1. bixbyite In2O3 (Ia-3), Fe on In's site, charge 0, spin 5/2, on the In site with 6 O at a mean 2.19 Å, about C2 symmetry, nucleus: In with 6 O at 2.13 to 2.24 Å, 3.82 Å from the atom with the most spin, mean of 2 alike: HSE06 hybrid DFT (remark: the isotropic part lacks core polarization) principal ¹¹⁵In hyperfine value (smallest in size) 1.12 MHz, principal ¹¹⁵In hyperfine value (middle in size) 1.29 MHz, principal ¹¹⁵In hyperfine value (largest in size) 3.17 MHz
2. H3PO4-mediated Ta–O bond scission in the Ta2O5 model cluster TaO(OH)2-OTaO(OH)2 in water, 3 additional explicit water molecules, 1 M etchant, pathway in which the metal first binds the incoming group: B3LYP-D4/C-PCM (remark: this method missed its lab check; the metal has fewer neighbors than in many solids, so may react far more easily than its film; the metal may hold too few waters; ωB97M-V's barriers on metals are below measured ones; forms with a further bridge, which can be much lower, were left out) Gibbs energy rise at 25 °C (between the two points that set ωB97M-V's barrier) 52.9 kJ/mol
3. bare (0001) surface of β-Si3N4, band of the symmetric C-H stretch of CH3 bonded to N (3 modes per cell) at the reacting site after the step Hf(NEtMe)4 → Hf(NEtMe)3* + NEtMe*, 1.5 nm² supercell: GGA-PBEsol (remark: not checked against measurements; the product may have lower forms; rough, from few k-points) infrared intensity (per cell, summed over both in-plane directions) 76 km/mol
4. quartz-type GeO2, vacant O site, charge +1, spin 1/2, about C1 symmetry, nucleus: O with 2 Ge at 1.74 to 1.75 Å, 3.33 Å from the atom with the most spin: HSE06 hybrid DFT (remark: this charge is never the stable one) net p spin on the atom (in its PAW sphere) 0.003 electrons
5. atomic S (one atom) on free-standing graphene with a single-ring hexavacancy lined by 6 O atoms in place of its rim carbons: transition-state theory on rev-vdW-DF2 on r2SCAN+rVV10 geometries (remark: not checked against measurements; assumes that the spin changes freely; rough, by a factor of ten or more; no tunnelling) log10 of the rate of crossing the barrier through the sheet in s⁻¹ (from where it lands, 25 °C) -19.7, log10 of the rate of crossing the barrier through the sheet in s⁻¹ (from where it lands, 400 °C) -1.3
6. amorphous InGaZnO4 of low density (5.53 g/cm³), O atom (bonded to 1 Ga and 2 Zn; to 1 Ga and 3 Zn without the defect; 3.54 Å from the defect) at an O vacancy (charge +2; the missing O was bonded to 1 Ga and 3 Zn; nearest metals Ga at 2.3 Å, Zn at 2.6 Å, Zn at 3.1 Å, Zn at 3.5 Å and Ga at 3.6 Å): r2SCAN meta-GGA (remark: such values missed their lab check; a learned potential made the glass) quadrupole coupling C_Q of ¹⁷O -3.28 MHz, field-gradient asymmetry η 0.81
7. ordered PbZr0.5Ti0.5O3 (R3m), N substitutional on O, 9b site bonded to 1 Zr, 1 Ti and 1 Pb, average bond length 2.19 Å: r2SCAN with HSE06 band edges (remark: this method missed its lab check on levels) zero phonon line (electron capture at charge 0) 2.83 eV, relaxation energy (electron capture at charge 0) 1.02 eV, mean phonon energy (electron capture at charge 0) 47 meV, classical barrier to nonradiative capture (electron capture at charge 0) 0.81 eV, emission width at 300 K (electron capture at charge 0) 0.61 eV
8. isolated neutral C–Se diatomic system, lowest-energy electronic state found: scalar-relativistic r2SCAN energy of the next electron configuration found above the lowest (0.125 Å apart) 0.53 eV, energy of the next electron configuration found above the lowest (0.15 Å apart) 0.21 eV, energy of the next electron configuration found above the lowest (0.2 Å apart) 0.26 eV, energy of the next electron configuration found above the lowest (0.25 Å apart) 0.50 eV, energy of the next electron configuration found above the lowest (0.3 Å apart) 0.52 eV, energy of the next electron configuration found above the lowest (0.35 Å apart) 0.09 eV
9. amorphous In-Ga-Zn oxide (In:Ga:Zn = 3:1:1), O atom (bonded to 3 In and 1 Zn at 2.04 to 2.20 Å), defect-free, quenched sample 1: r2SCAN with semicore states (remark: such values missed their lab check; a learned potential made the glass) quadrupole coupling C_Q of ¹⁷O 1.62 MHz
10. amorphous InGaZnO_x (In/Ga/Zn molar ratio 2/1/1), Ga atom (with a share of the trapped electrons; neighbours O at 1.82, 1.83 and 1.91 Å; nearest metal Ga at 2.48 Å; 3.33 Å from the defect) at an O vacancy holding one H (charge -1; as H on metal; the missing O was bonded to 1 In, 1 Ga and 1 Zn; nearest metals Zn at 1.9 Å, In at 2.2 Å, Ga at 2.4 Å, Ga at 3.0 Å and Ga at 3.4 Å): HSE06 on r2SCAN geometries (remark: such values missed their lab check; a learned potential made the glass; metals trap two of the electrons, and in HSE06 such forms are almost never as stable as charge +1; includes a lasting rearrangement of the glass; the sign means little, as η is near 1) quadrupole coupling C_Q of ⁷¹Ga -16.1 MHz, field-gradient asymmetry η 0.86
11. AlMe2(OiPr) adsorbed on bare rutile TiO2(110), undissociated, 0.87 molecules/nm²: HSE06-D3//r2SCAN+rVV10 (remark: not checked against measurements; depends on the slab's thickness; counts from the monomer, though the vapour can be largely dimers; at best metastable, as a reacted form is lower in r2SCAN+rVV10) adsorption energy (negative if bound) -2.93 eV
12. Rh (Fm-3m), C_i–C_i defect pair, 108-site supercell, C–C distance 2.88 Å, 2 shared host neighbors, each C coordinated by 6 Rh: r2SCAN meta-GGA change in the relaxation volume on pairing -0.1 Å³, largest displacement of a host atom 0.13 Å, Bader charge of C -0.55 e, shortest C-Rh distance 1.97 Å